Simulation summary

| Compound | Space group | Case | Theory | Remark | Result |
|---|---|---|---|---|---|
| Al4Sb3As | #215 | titanium atom occupying an aluminum lattice site (Ti_Al), ordered alloy | r²SCAN+rVV10 with HSE06 band edges | unreliable, as a larger cell changes the relaxation energy greatly; this method missed its lab check on levels | relaxation energy (electron capture at charge +1) 0.09 eV |
| 2H-tungsten(IV) sulfide | - | chromium atom occupying a tungsten lattice site (Cr_W) | r²SCAN+rVV10 with HSE06 band edges | unreliable, as a larger cell changes the relaxation energy greatly; this method missed its lab check on levels | relaxation energy (hole capture at charge -1) 0.12 eV |
| wurtzite zinc monoxide | #186 | vacancy–gallium complex (V_Zn–Ga_Zn), total magnetic moment 2 μB for q = +1 and 1 μB for q = 0 | r²SCAN | less sure for a partly filled level; one charge would lose its carrier to a band; such values missed their lab check | relaxation energy (charge +1, from the geometry of charge 0) 0.24 eV; Huang Rhys factor (charge +1, from the geometry of charge 0) 4.0; effective phonon energy (charge +1, along the +1/0 configuration coordinate) 28 meV; relaxation energy (charge 0, from the geometry of charge +1) 0.24 eV; Huang Rhys factor (charge 0, from the geometry of charge +1) 4.0; effective phonon energy (charge 0, along the +1/0 configuration coordinate) 29 meV |
| β-trisilicon tetranitride | #176 | titanium–magnesium complex (Ti_Si–Mg_Si), net spin moment: 0 μB for charge 0, 1 μB for charge -1, metastable defect configuration for charge -1 | r²SCAN | the spin is unsure; from an extrapolated curve; such values missed their lab check | relaxation energy (charge 0, from the geometry of charge -1) 4.51 eV |
| diamond cubic elemental silicon | - | lithium–platinum complex (Li_i–Pt_Si), total magnetic moment 0 μB for q = +1 and 1 μB for q = 0 | HSE | the spin is unsure; such values missed their lab check | relaxation energy (charge +1, from the geometry of charge 0) 0.10 eV; Huang Rhys factor (charge +1, from the geometry of charge 0) 5.2; effective phonon energy (charge +1, along the +1/0 configuration coordinate) 20 meV; relaxation energy (charge 0, from the geometry of charge +1) 0.10 eV; Huang Rhys factor (charge 0, from the geometry of charge +1) 5.1; effective phonon energy (charge 0, along the +1/0 configuration coordinate) 19 meV |
| cubic diindium trioxide | - | interstitial fluorine atom (F_i), total magnetic moment 2 μB for q = +1 and 1 μB for q = 0 | HSE | the same atoms are lower as another defect; from an extrapolated curve; such values missed their lab check | relaxation energy (charge +1, from the geometry of charge 0) 0.62 eV; Huang Rhys factor (charge +1, from the geometry of charge 0) 21 |
| BN | F-43m | Ni on B's site, net spin 2 μB at charge -1 and 1 μB at charge -2 | HISS | such values missed their lab check | relaxation energy (charge -1, from the geometry of charge -2) 0.48 eV; Huang Rhys factor (charge -1, from the geometry of charge -2) 4.9; effective phonon energy (charge -1, along the -1/-2 configuration coordinate) 83 meV; relaxation energy (charge -2, from the geometry of charge -1) 0.47 eV; Huang Rhys factor (charge -2, from the geometry of charge -1) 4.8; effective phonon energy (charge -2, along the -1/-2 configuration coordinate) 81 meV |
| alpha-Al2O3 | R-3c | Zn on Al's site, net spin 1 μB at charge 0 and 0 μB at charge -1 | HISS | such values missed their lab check | relaxation energy (charge 0, from the geometry of charge -1) 1.14 eV; Huang Rhys factor (charge 0, from the geometry of charge -1) 17; effective phonon energy (charge 0, along the 0/-1 configuration coordinate) 55 meV; relaxation energy (charge -1, from the geometry of charge 0) 1.57 eV; Huang Rhys factor (charge -1, from the geometry of charge 0) 23; effective phonon energy (charge -1, along the 0/-1 configuration coordinate) 62 meV |
| AlSb | F-43m | Mo on Al's site | r²SCAN+rVV10 with HSE06 band edges | unreliable, as a larger cell changes the relaxation energy greatly | relaxation energy (electron capture at charge +1) 0.18 eV |
| HfZrO4 | Pc | S on O's site, on the O site with 2 Hf + 2 Zr neighbours at a mean 2.19 Å, net spin 1 μB at charge +5 and 0 μB at charge +4, in a metastable form at charge +4 | HSE | it has rearranged away from the named sites; one charge is never the lowest (negative U); an unsure charge correction; a lower structure may be missing; such values missed their lab check | relaxation energy (charge +5, from the geometry of charge +4) 1.56 eV; relaxation energy (charge +4, from the geometry of charge +5) 2.28 eV |
| β-gallium sesquioxide | - | vacancy–calcium complex (V_O–Ca_Ga), 6 O around the Ga site (mean 2.00 Å) and 3 Ga around the O site (mean 1.87 Å), M = 1 μ_B for charge 0, 0 μ_B for charge -1, charge 0 in its metastable form | r²SCAN | one charge is never the lowest (negative U); such values missed their lab check | relaxation energy (charge 0, from the geometry of charge -1) 1.12 eV; Huang Rhys factor (charge 0, from the geometry of charge -1) 40; effective phonon energy (charge 0, along the 0/-1 configuration coordinate) 23 meV; relaxation energy (charge -1, from the geometry of charge 0) 1.36 eV; Huang Rhys factor (charge -1, from the geometry of charge 0) 39; effective phonon energy (charge -1, along the 0/-1 configuration coordinate) 30 meV |
| rhombohedral perovskite lanthanum aluminium oxide | - | vanadium atom occupying an aluminum lattice site, total magnetic moment 1 μB for q = +1 and 2 μB for q = 0 | HISS | such values missed their lab check | relaxation energy (charge +1, from the geometry of charge 0) 1.12 eV; Huang Rhys factor (charge +1, from the geometry of charge 0) 22; effective phonon energy (charge +1, along the +1/0 configuration coordinate) 45 meV; relaxation energy (charge 0, from the geometry of charge +1) 1.14 eV; Huang Rhys factor (charge 0, from the geometry of charge +1) 23; effective phonon energy (charge 0, along the +1/0 configuration coordinate) 43 meV |
| tetragonal SrTiO3 | I4/mcm | vacancy of Ti, net spin 1 μB at charge -1 and 0 μB at charge -2, in a metastable form at charge -1 | r²SCAN | one charge is never the lowest (negative U); one charge would lose its carrier to a band; depends on the cell's size; may include a distortion of the host itself; from an extrapolated curve; such values missed their lab check | relaxation energy (charge -1, from the geometry of charge -2) 1.00 eV; Huang Rhys factor (charge -1, from the geometry of charge -2) 31 |
| monoclinic zirconium(IV) oxide | #14 | nickel atom occupying a zirconium lattice site (Ni_Zr), net spin moment: 2 μB for charge +2, 1 μB for charge +1, metastable defect configuration for charge +2 | HISS | the same atoms are lower as another defect; a lower electronic state was found; such values missed their lab check | relaxation energy (charge +2, from the geometry of charge +1) 1.13 eV; Huang Rhys factor (charge +2, from the geometry of charge +1) 28; effective phonon energy (charge +2, along the +2/+1 configuration coordinate) 35 meV; relaxation energy (charge +1, from the geometry of charge +2) 1.44 eV; Huang Rhys factor (charge +1, from the geometry of charge +2) 35; effective phonon energy (charge +1, along the +2/+1 configuration coordinate) 37 meV |
| α-quartz SiO2 | P3221 | N on O's site next to interstitial H, net spin 1 μB at charge -1 and 0 μB at charge -2, in a metastable form at charge -2 | HSE | one charge is never the lowest (negative U); the pair isn't bound at some charges; from an extrapolated curve; such values missed their lab check | relaxation energy (charge -2, from the geometry of charge -1) 3.76 eV |
| 4H-carborundum | #186 | hydrogen–oxygen complex (H_i–O_C), C site with quasi-cubic stacking, spin magnetic moments of 1 μB in the 0 charge state and 0 μB in the -1 charge state, with the 0 state in a metastable atomic configuration | DD-r²SCAN | from an extrapolated curve; such values missed their lab check | relaxation energy (charge -1, from the geometry of charge 0) 1.04 eV |
| monoclinic hafnium(IV) oxide | #14 | vacancy–titanium complex (V_O–Ti_Hf), oxygen site having 3 hafnium neighbours, mean distance 2.08 Å, excess of spin-up over spin-down worth 2 μB at charge 0 and 1 μB at charge -1, charge -1 relaxed to a metastable form | HSE | such values missed their lab check | relaxation energy (charge 0, from the geometry of charge -1) 1.05 eV; Huang Rhys factor (charge 0, from the geometry of charge -1) 34; effective phonon energy (charge 0, along the 0/-1 configuration coordinate) 25 meV; relaxation energy (charge -1, from the geometry of charge 0) 0.91 eV; Huang Rhys factor (charge -1, from the geometry of charge 0) 30; effective phonon energy (charge -1, along the 0/-1 configuration coordinate) 23 meV |
| zinc-blende aluminium arsenide | - | interstitial hydrogen atom (H_i), total magnetic moment 1 μB for q = 0 and 0 μB for q = -1 | DD-r²SCAN | one charge is never the lowest (negative U); from an extrapolated curve; such values missed their lab check | relaxation energy (charge 0, from the geometry of charge -1) 0.65 eV; Huang Rhys factor (charge 0, from the geometry of charge -1) 29 |
| MgO | Fm-3m | Ag on Mg's site, net spin 1 μB at charge 0 and 0 μB at charge -1 | HSE | such values missed their lab check | relaxation energy (charge 0, from the geometry of charge -1) 1.22 eV; Huang Rhys factor (charge 0, from the geometry of charge -1) 18; effective phonon energy (charge 0, along the 0/-1 configuration coordinate) 59 meV; relaxation energy (charge -1, from the geometry of charge 0) 1.34 eV; Huang Rhys factor (charge -1, from the geometry of charge 0) 20; effective phonon energy (charge -1, along the 0/-1 configuration coordinate) 61 meV |
| C-type yttrium sesquioxide | - | silicon atom occupying an yttrium lattice site (Si_Y), yttrium site having 6 oxygen neighbours, mean distance 2.28 Å, excess of spin-up over spin-down worth 0 μB at charge -1 and 1 μB at charge -2, charge -2 relaxed to a metastable form | DD-r²SCAN | it has rearranged away from the named sites; such values missed their lab check | relaxation energy (charge -1, from the geometry of charge -2) 1.34 eV; Huang Rhys factor (charge -1, from the geometry of charge -2) 36; effective phonon energy (charge -1, along the -1/-2 configuration coordinate) 33 meV; effective phonon energy (charge -2, along the -1/-2 configuration coordinate) 32 meV |
| wurtzite gallium mononitride | - | magnesium–beryllium complex (Mg_Ga–Be_Ga), total magnetic moment 1 μB for q = -1 and 0 μB for q = -2 | HSE | the pair isn't bound at some charges; from an extrapolated curve; such values missed their lab check | relaxation energy (charge -1, from the geometry of charge -2) 0.49 eV; Huang Rhys factor (charge -1, from the geometry of charge -2) 10 |
| zinc-blende gallium monoarsenide | #216 | gallium on the arsenic site (Ga_As), total magnetic moment 0 μB for q = 0 and 1 μB for q = -1 | r²SCAN | the spin is unsure; such values missed their lab check | relaxation energy (charge 0, from the geometry of charge -1) 0.08 eV; Huang Rhys factor (charge 0, from the geometry of charge -1) 5.4; effective phonon energy (charge 0, along the 0/-1 configuration coordinate) 13 meV; relaxation energy (charge -1, from the geometry of charge 0) 0.11 eV; Huang Rhys factor (charge -1, from the geometry of charge 0) 6.6; effective phonon energy (charge -1, along the 0/-1 configuration coordinate) 16 meV |
| cubic indium monophosphide | #216 | indium on the phosphorus site (In_P), total magnetic moment 3 μB for q = +1 and 2 μB for q = 0 | HISS | such values missed their lab check | relaxation energy (charge +1, from the geometry of charge 0) 0.27 eV; Huang Rhys factor (charge +1, from the geometry of charge 0) 18; effective phonon energy (charge +1, along the +1/0 configuration coordinate) 14 meV; relaxation energy (charge 0, from the geometry of charge +1) 0.30 eV; Huang Rhys factor (charge 0, from the geometry of charge +1) 17; effective phonon energy (charge 0, along the +1/0 configuration coordinate) 16 meV |
| rutile GeO2 | P42/mnm | N on O's site, net spin 1 μB at charge +2 and 0 μB at charge +1, in a metastable form at charge +2 | HSE | one charge is never the lowest (negative U); from an extrapolated curve; such values missed their lab check | relaxation energy (charge +2, from the geometry of charge +1) 1.63 eV; Huang Rhys factor (charge +2, from the geometry of charge +1) 41 |
| wurtzite BeO | P63mc | B on Be's site, net spin 1 μB at charge -2 and 0 μB at charge -3, in a metastable form at charge -2 | HISS | one charge is never the lowest (negative U); such values missed their lab check | relaxation energy (charge -2, from the geometry of charge -3) 2.63 eV; relaxation energy (charge -3, from the geometry of charge -2) 2.58 eV |
| cubic diamond (carbon) | - | interstitial boron atom (B_i), total magnetic moment 1 μB for q = 0 and 0 μB for q = -1 | HSE | the same atoms are lower as another defect; may be a broken-symmetry spin state; it has rearranged away from the named sites; such values missed their lab check | relaxation energy (charge 0, from the geometry of charge -1) 0.37 eV; Huang Rhys factor (charge 0, from the geometry of charge -1) 7.4; effective phonon energy (charge 0, along the 0/-1 configuration coordinate) 50 meV; relaxation energy (charge -1, from the geometry of charge 0) 0.46 eV; Huang Rhys factor (charge -1, from the geometry of charge 0) 7.0; effective phonon energy (charge -1, along the 0/-1 configuration coordinate) 66 meV |
| 2H-molybdenum(IV) selenide | #194 | iron atom occupying a molybdenum lattice site (Fe_Mo) | DD-RSH-CAM | unreliable, as a larger cell changes the relaxation energy greatly; this method missed its lab check on levels | relaxation energy (electron capture at charge 0) 0.03 eV |
| hafnon (hafnium(IV) silicate) | - | nickel atom occupying a hafnium lattice site (Ni_Hf), total magnetic moment 3 μB for q = -1 and 2 μB for q = -2 | HISS | such values missed their lab check | relaxation energy (charge -1, from the geometry of charge -2) 0.93 eV; Huang Rhys factor (charge -1, from the geometry of charge -2) 16; effective phonon energy (charge -1, along the -1/-2 configuration coordinate) 49 meV; relaxation energy (charge -2, from the geometry of charge -1) 0.95 eV; Huang Rhys factor (charge -2, from the geometry of charge -1) 17; effective phonon energy (charge -2, along the -1/-2 configuration coordinate) 48 meV |
| zircon-type ZrSiO4 | - | nitrogen atom occupying an oxygen lattice site (N_O), net spin moment: 2 μB for charge +3, 1 μB for charge +2, metastable defect configuration for charge +2 | r²SCAN | one charge is never the lowest (negative U); the same atoms are lower as another defect; such values missed their lab check | relaxation energy (charge +3, from the geometry of charge +2) 1.39 eV; Huang Rhys factor (charge +3, from the geometry of charge +2) 43; effective phonon energy (charge +3, along the +3/+2 configuration coordinate) 27 meV; relaxation energy (charge +2, from the geometry of charge +3) 1.75 eV; Huang Rhys factor (charge +2, from the geometry of charge +3) 39; effective phonon energy (charge +2, along the +3/+2 configuration coordinate) 40 meV |
| cubic gallium monophosphide | - | antimony atom occupying a gallium lattice site (Sb_Ga), total magnetic moment 1 μB for q = +1 and 0 μB for q = 0 | r²SCAN | such values missed their lab check | relaxation energy (charge +1, from the geometry of charge 0) 0.26 eV; Huang Rhys factor (charge +1, from the geometry of charge 0) 25; effective phonon energy (charge +1, along the +1/0 configuration coordinate) 9 meV; relaxation energy (charge 0, from the geometry of charge +1) 0.20 eV; Huang Rhys factor (charge 0, from the geometry of charge +1) 16; effective phonon energy (charge 0, along the +1/0 configuration coordinate) 12 meV |
| rutile tin(IV) oxide | #136 | molybdenum atom occupying a tin lattice site (Mo_Sn), total magnetic moment 1 μB for q = +1 and 2 μB for q = 0 | r²SCAN | one charge would lose its carrier to a band; from an extrapolated curve; such values missed their lab check | relaxation energy (charge 0, from the geometry of charge +1) 0.64 eV; Huang Rhys factor (charge 0, from the geometry of charge +1) 9.6 |